Calculations on GeSi₃ [I4̄2d] (uniaxial strain ∥ [100]: +3%) with Tersoff (force field) yield a strain energy of 5.749 meV/atom and a uniaxial stress (tension positive) of 3.007 GPa.
With HISS, we obtain for wurtzite-stannite Cu₂ZnSiS₄ a calculated E_g^dir of 3.250 eV. Experiment gives it a smallest direct gap of 3.48 eV (wurtz-stannite, single crystal, E parallel to c, extrapolated to 0 K, piezoreflectance).
Calculations on BiTeS [C2/m] (+3.6% axial strain along [010] at fixed cross-section) with PET-OMAD-S (machine-learned potential) yield a strain energy of 6.255 meV/atom and a uniaxial stress (tension positive) of 1.723 GPa.
With r²SCAN, we obtain for SiSn [P6̄m2] (+1% equibiaxial strain in (0001)) an ε_⊥ (normal to the (0001) plane) of -0.297 %.